Simulation summary

r2SCAN+rVV10 run on single Cu adatom on Ge(100)-(2×1):H (1 H per Ge dimer atom) finished: distance to the nearest H atom (at the easiest hop's saddle) = 2.13 Å, height above the clean surface's outermost atom (at the easiest hop's saddle) = -1.88 Å, Bader charge (at the easiest hop's saddle) = 0.16 e, magnitude of its Hirshfeld spin moment (at the easiest hop's saddle) = 0.18 μB
r2SCAN+rVV10 run on isolated Al adatom on H-covered Si(111) (H bound 1:1 to the top-layer Si atoms) (remark: the adatom is only metastable, as it can react with the surface; may depend on the cell and k-mesh) finished: distance to the nearest H atom (at its lowest site) = 2.35 Å, height above the clean surface's outermost atom (at its lowest site) = 0.49 Å, magnitude of its Hirshfeld spin moment (at its lowest site) = 0.03 μB